Computed values

[PBEsol on HSE06 geometries] monoclinic ZrO2 in P21/c, Os on Zr's site, charge -3, spin 1/2, about C1 symmetry, nucleus: Zr with 7 O at 2.06 to 2.22 Å, 3.55 Å from the atom with the most spin (remark: not checked against measurements; this charge is never the stable one): quadrupolar coupling constant of ⁹¹Zr = -17.8 MHz